Calculations on the reaction SiCl4* → SiCl3* + Cl* on Ni-terminated δ-Ni2Si(100) (axes b < a < c) precovered with 2.9 PF3 per nm² (1.05 nm² cell) with harmonic transition-state theory on rev-vdW-DF2 (remark: this method missed its lab check on clean surfaces' barriers; the layer rearranges into a higher form than its reference, and a lower one may exist; any barrier to entering the layer is left out; the saddle is mainly another motion than the bond's breaking) yield a log10 of the reaction probability per collision from the gas (300 °C, if the layer doesn't block it) of -2.7.
With HSE06 hybrid DFT, we obtain for substitutional Ti on the Hf site in ferroelectric orthorhombic HfO₂ (charge +2, spin 1, about C1 symmetry, nucleus: Hf with 7 O at 2.02 to 2.28 Å, 2.28 Å from the atom with the most spin) (remark: hardly checked against measurements for such a metal; a lower, rearranged state exists; the electron may be partly the host's own; the isotropic part lacks core polarization) a principal ¹⁷⁷Hf hyperfine value (smallest in size) of -6.33 MHz, a principal ¹⁷⁷Hf hyperfine value (middle in size) of -6.80 MHz and a principal ¹⁷⁷Hf hyperfine value (largest in size) of -7.54 MHz.
Calculations on the ligand transfer F* + HBr → Br* + HF, which hands Br to a top Sn atom (originally bonded to 5 O and 1 F) on fluorinated rutile SnO2(110), with 9.3 F per nm² (1.29 nm² cell) with transition-state theory on RPBE//r2SCAN+rVV10 (remark: r2SCAN+rVV10 missed its lab check on barriers; sensitive to the slab's thickness) yield a log10 of the rate of crossing the barrier in s⁻¹ (from the gas at 1 Torr, per free site, 150 °C) of -11.1, a log10 of the rate of crossing the barrier in s⁻¹ (from the gas at 1 Torr, per free site, 250 °C) of -8.5 and a log10 of the rate of crossing the barrier in s⁻¹ (from the gas at 1 Torr, per free site, 350 °C) of -6.8.
With rev-vdW-DF2//r2SCAN+rVV10, we obtain for the reaction Si-O-H* + LaCp3 → Si-O-La(C5H5)2* + CpH (next cycle's ligand exchange; following O-H* + SiCl4 → O-SiCl3* + HCl and then O-SiCl3* + H2O → O-SiCl2(OH)* + HCl and then O-SiCl2(OH)* + H2O → O-SiCl(OH)2* + HCl and then O-SiCl(OH)2* + H2O → O-Si(OH)3* + HCl; the grafted Si is bonded to one O of the surface) on hydroxylated α-cristobalite SiO₂(101) (single silanols, 4.9 OH/nm²) (1.63 nm² cell) (remark: r2SCAN+rVV10 missed its lab check on barriers) an activation barrier (from the adsorbed state) of 0.55 eV, a transition-state energy (relative to the separated reactants) of -0.73 eV and a reverse barrier (from the adsorbed products) of 0.36 eV.
With rev-vdW-DF2, we obtain for the surface reaction CH₃OH_ads → CH₃_ads + OH_ads on Ir(211) with a F precoverage of 12.8 × 10¹⁴ atoms/cm² (1.09 nm² cell) (remark: not checked against measurements; the layer rearranges into a higher form than its reference, and a lower one may exist) a reaction energy (each species adsorbed separately) of 0.88 eV.
With r2SCAN ΔSCF on r2SCAN+rVV10 geometries, we obtain for a C atom (in C3H7Cl2Si; bonded to 2 H, C and Si) of reacted Si(nPr)Cl3 (split into C3H7Cl2Si (on Cu and O) and Cl (on Cu)) on bare Cu2O(111) (coverage 0.81 per nm²) (remark: its lab check passed, but had no case like this; another termination may be more stable; the surface is metastable, as it has a lower form; includes a rearrangement of the slab; other products may be lower) a core-level C 1s binding energy (from the vacuum level of the adsorbate-free surface, calibrated to one measured line) of 290.02 eV.
Calculations on the gas-phase dissociation HfCl3(NMe2)⁺ → HfCl3 + NMe2⁺ (rearranged) with ωB97M-V//ωB97X-D3(BJ) (remark: not checked against measurements) yield a dissociation energy at 0 K of 1.42 eV.
With r2SCAN meta-GGA, we obtain for a Si vacancy defect near the (001) Si/Si₂N₂O interface (3.5 Å into the Si from interface 1) (remark: one site in one model; one charge is only metastable; a broken-symmetry spin state; the same calculation in HSE06 missed its lab check) a transition level above valence band of Si (+1/0) of -0.12 eV.
With r2SCAN+rVV10//rev-vdW-DF2, we obtain for Si₃H₈* → SiH₃SiH₂SiH₂* + H* on the Si-terminated MnP-type RhSi(011) surface (b < a < c setting) with 12.6 Si nm⁻² preadsorbed (1.58 nm² cell) (remark: the same calculation in rev-vdW-DF2 missed its lab check on clean surfaces' barriers; the search may have missed a lower arrangement of the layer; the clean surface was searched harder than the layer; it binds differently on the clean surface) an energy of the transition state less that on the clean surface, both relative to the gas of 1.04 eV.
With r2SCAN+rVV10, we obtain for Zn single atom on a free-standing 1H-MoTe₂ monolayer with a single O-for-Te substitution in the top Te layer (at the transition state for passing through) a deformation energy of the sheet of 1.67 eV.
With RPBE on r2SCAN geometries, we obtain for V impurity in Zr (space group No. 194) (remark: the same calculation in r2SCAN missed its lab check on differences between solutes) an equilibrium activation energy of diffusion by vacancies, from its most stable site of 2.66 eV.
Calculations on the reaction O-H* + ZrCl4 → O-ZrCl3* + HCl (first ligand exchange) on hydroxylated anatase TiO₂(001), OH_t density = 4.7 nm⁻² (t = terminal) (1.28 nm² cell) with RPBE//r2SCAN+rVV10 (remark: r2SCAN+rVV10 missed its lab check on barriers) yield an activation barrier (from the adsorbed state) of 0.44 eV, a transition-state energy (relative to the separated reactants) of 1.03 eV and an overall barrier (largest rise from any state to a later one, desorption included) of 1.03 eV.
With r2SCAN+rVV10 on rev-vdW-DF2 geometries, we obtain for an ordered monolayer of the thiol C6H6S (R-SH → RS* + ½ H2, R = phenyl) on clean rhodium (111) surface (remark: this kind of calculation missed its lab check; at one density or more, a ring has leant over, and binds through its carbons) a packing density with the lowest energy per molecule (out of 3.22, 4.02 and 4.6) of 3.22 molecules/nm².
With transition-state theory with Eckart tunneling on ωB97M-V//ωB97X-D3(BJ), we obtain for the gas-phase protonolysis MoOCl₃ + HN(CH₃)₂ → MoO(N(CH₃)₂)Cl₂ + HCl (remark: this method missed its lab check on rates; the pair may be trapped as a complex) a log10 of the reaction probability per collision (100 °C, high-pressure limit) of -8.2, a log10 of the reaction probability per collision (200 °C, high-pressure limit) of -7.7, a log10 of the reaction probability per collision (300 °C, high-pressure limit) of -7.3 and a log10 of the reaction probability per collision (400 °C, high-pressure limit) of -7.0.
With r2SCAN+rVV10, we obtain for CO adsorbed on Co(0001), with a full layer of H in fcc hollows (coverage 1.19 per nm², intact) a net Bader charge on the adsorbate of -0.40 e, a work function change on adsorption of 0.38 eV and a magnitude of the adsorbate's Hirshfeld spin moment of 0.09 μB.
Calculations on the reaction Ru(C6H6)(tmm)* → Ru(C6H6)* + tmm* on Ru(0001) precovered with 10.1 H per nm² (1.59 nm² cell, tmm: trimethylenemethane) with RPBE//rev-vdW-DF2 (remark: the barrier may be too high, as the path starts above the reactants' lowest state; the search may have missed a lower arrangement of the layer; the path may rise further; only an estimate, as no saddle converged; the reactant is unbound in this method, so this means little) yield an activation barrier from the adsorbed reactant of 0.41 eV.
Calculations on substitutional Tc on the Al site in sapphire (Al₂O₃) (in its lowest form at each charge) with DD-r2SCAN (remark: the supercell may bias an open shell's anisotropy; not checked against measurements) yield a lowest principal value of the elastic dipole (positive if it expands the crystal) (charge -1, Fermi level at the valence band top) of 11.0 eV, a middle principal value of the elastic dipole (positive if it expands the crystal) (charge -1, Fermi level at the valence band top) of 19.8 eV and a highest principal value of the elastic dipole (positive if it expands the crystal) (charge -1, Fermi level at the valence band top) of 19.8 eV.
Calculations on an O atom (bonded to 2 In and 1 Ga; 2.57 Å from the defect) at an O vacancy with one H 2.6 Å away (charge -1; as H on metal; the missing O was bonded to 2 In and 1 Zn; the metals nearest to the vacant site are In at 1.5 Å, In at 1.9 Å, Zn at 3.3 Å, Zn at 3.4 Å and Zn at 3.5 Å) in a-InGaZnO₄ at a low density of 5.53 g/cm³ with r2SCAN meta-GGA (remark: not checked against measurements; a learned potential made the glass; the structure isn't a minimum in HSE06; metals trap two of the electrons, and in HSE06 such forms are almost never as stable as charge +1; without the cell's charged background, about 0.2 eV higher per unit of positive charge; with the core hole its sign may differ) yield an initial-state O 1s binding-energy shift (relative to its element's mean in the defect-free film) of -0.03 eV and an initial-state O 1s binding-energy shift (relative to the same atom without the defect) of -0.18 eV.
Calculations on ClF3 adsorbed on bare InP(110) (coverage 0.68 per nm², intact) with r2SCAN+rVV10 (remark: this method missed its lab check; at best metastable, as a reacted form is lower in r2SCAN+rVV10) yield an adsorption energy (negative if bound) of -1.47 eV.
Calculations on the reaction Co(iPr-dad)2* → Co(CH3CH(CH3)NCHCNCH(CH3)CH3)(iPr-dad)* + H* on Si-terminated CoSi2(111) precovered with 6.1 Co per nm² (1.49 nm² cell, iPr-dad: 1,4-diisopropyl-1,4-diazabutadiene) with harmonic transition-state theory on rev-vdW-DF2 (remark: this method missed its lab check on clean surfaces' barriers; may be too fast, as any rise to the separated fragments isn't counted) yield a log10 of the forward rate constant in s⁻¹ (200 °C) of 13.0, a log10 of the forward rate constant in s⁻¹ (300 °C) of 13.1, a log10 of the forward rate constant in s⁻¹ (400 °C) of 13.1 and a log10 of the reaction probability per collision from the gas (300 °C) of 0.0.
Calculations on the band of the rock of CH3 bonded to N (the highest in wavenumber of 4 such; one mode per cell) at the reacting site after the step SiMe3(NMe2) → SiMe3* + NMe2* on Mo(110)-(2×1)-O surface, 0.5 ML O in threefold hollows (1.1 nm² cell) with r2SCAN+rVV10 (remark: not checked against measurements; the product may have lower forms) yield an infrared intensity (per cell, field normal to the surface) of 2.1 km/mol.
With r2SCAN with half a core hole, we obtain for an O atom (of a hydroxyl; neighbours In at 2.16 Å (which has 5 O), In at 2.36 Å (7 O), In at 2.47 Å (6 O); H at 0.979 Å; 0.98 Å from the defect) at interstitial H (charge +1; as a hydroxyl; nearest metals In at 2.7 Å, In at 2.7 Å, In at 2.8 Å, In at 2.9 Å and In at 3.0 Å) in In-Ga-O in the amorphous phase (In:Ga at. ratio 3:1) (remark: such values missed their lab check; a learned potential made the glass; includes a lasting rearrangement of the glass) a shift of the onset of the O K-edge absorption (relative to the same atom without the defect) of 1.94 eV and a shift of the centroid of the O K-edge absorption (relative to the same atom without the defect) of 1.57 eV.
Calculations on an O atom (bonded to 1 In and 2 Ga at 1.83 to 2.16 Å) in In-Ga-O in the amorphous phase (In:Ga at. ratio 2:1) (defect-free, quenched sample 7) with r2SCAN meta-GGA (remark: such values missed their lab check; a learned potential made the glass) yield a quadrupole coupling C_Q of ¹⁷O of 2.21 MHz and a field-gradient asymmetry η of 0.44.
Calculations on the homogeneous gas reaction OsO₄ + GeH₄ → OsO₂(GeH₃O)(OH) (addition route) with ωB97X-D3(BJ) yield a H-Ge distance (broken bond, in the product) of 3.81 Å, a H-Ge Mayer bond order (broken bond, in the product) of 0.00, a H-O distance (new bond in the product) of 0.98 Å, a H-O Mayer bond order (new bond in the product) of 0.94, a Ge-O distance (new bond in the product) of 1.81 Å and a Ge-O Mayer bond order (new bond in the product) of 0.90.
With rev-vdW-DF2, we obtain for SiCl₃F adsorbed on the Si-terminated HfSi(210) surface (b < c < a) a shortest bond from adsorbate Cl to surface Hf of 2.81 Å, a F-Si bond length within the adsorbate of 1.59 Å and a longest Si-Cl bond length within the adsorbate of 2.08 Å.
Calculations on the complex formed by substitutional Al on the Zr site and a H interstitial defect in ordered Hf₀.₅Zr₀.₅O₂ (space group No. 7) (net spin 1 μB at charge +1 and 0 μB at charge 0) with HISS (remark: the same atoms are lower as another defect; such values missed their lab check) yield an effective phonon energy (charge +1, along the +1/0 configuration coordinate) of 32 meV, a relaxation energy (charge 0, from the geometry of charge +1) of 1.57 eV, a Huang Rhys factor (charge 0, from the geometry of charge +1) of 40, an effective phonon energy (charge 0, along the +1/0 configuration coordinate) of 35 meV and an emission width at 0 K (electron capture at charge +1) of 0.60 eV.
Calculations on the 2nd TS of Al-N scission in AlN wet etching (etchant HBr, water solvent, cluster model AlCl₂(H₂O)-NH₂) (3 further explicit waters, etchant at 1 mol/L, its parts already together, a path on which the metal first binds the new group; at this point: Al-N breaks and H transfer) with B3LYP-D4/C-PCM yield a Al-N distance (bond to the leaving group) of 2.875 Å and a magnitude of the imaginary frequency of 184 cm-1.
With harmonic transition-state theory on r2SCAN+rVV10//rev-vdW-DF2, we obtain for the reaction CH3NH2* → CH3* + NH2* on Si/Ti-terminated Ti5Si3(0001) (remark: the same calculation in rev-vdW-DF2 missed its lab check on barriers; run without spin, with rev-vdW-DF2's change with spin added; the program warned about an electronic state) a log10 of the forward rate constant in s⁻¹ (200 °C) of -0.1, a log10 of the forward rate constant in s⁻¹ (300 °C) of 2.1, a log10 of the forward rate constant in s⁻¹ (400 °C) of 3.7, a log10 of the backward rate constant in s⁻¹ (300 °C, per site at unit coverages) of -16.8 and a log10 of the reaction probability per collision from the gas (300 °C) of -1.7.
Calculations on substitutional Fe on the Ge site in rutile GeO₂ (space group No. 136) with r2SCAN with HSE06 band edges (remark: this method missed its lab check on levels) yield a zero phonon line (electron capture at charge +1) of 2.97 eV, a relaxation energy (electron capture at charge +1) of 0.56 eV, a mean phonon energy (electron capture at charge +1) of 77 meV, a lower bound on the Huang Rhys factor (electron capture at charge +1) of 7.2, a classical barrier to nonradiative capture (electron capture at charge +1) of 2.62 eV and an emission width at 300 K (electron capture at charge +1) of 0.51 eV.
Calculations on the complex formed by substitutional Ge on the Al site and substitutional O on the N site in wurtzite AlN (charge -1, spin 1/2, about C1 symmetry, nucleus: Al with 4 N at 1.87 to 1.90 Å, 5.04 Å from the atom with the most spin) with r2SCAN on HSE06 geometries (remark: this charge is never the stable one) yield a quadrupole coupling eQVzz/h of ²⁷Al of 2.62 MHz and a net spin on the atom (in its Voronoi cell) of 0.006 electrons.
With harmonic transition-state theory on r2SCAN+rVV10//rev-vdW-DF2, we obtain for the reaction SiHCl3* → SiHCl2* + Cl* on Si-terminated tetragonal MoSi2(112) precovered with 5.6 I per nm² (1.24 nm² cell) (remark: the same calculation in rev-vdW-DF2 missed its lab check on clean surfaces' barriers; the surface itself rearranges; the layer rearranges into a higher form than its reference, and a lower one may exist; the barrier may be too high, as the path starts above the reactants' lowest state; the search may have missed a lower arrangement of the layer) a log10 of the backward rate constant in s⁻¹ (300 °C, per site at unit coverages) of -0.2.
Calculations on the product complex of the gas-phase protolysis Al(CH3CH(CH3)O)(CH3)2 + CH3CH2OH → Al(CH3CH2O)(CH3)2 + CH3CH(CH3)OH (singlet) with PW6B95-D3(BJ)//ωB97X-D3(BJ) (remark: not checked against measurements) yield an enthalpy at 298 K relative to the separated reactants of -87.0 kJ/mol.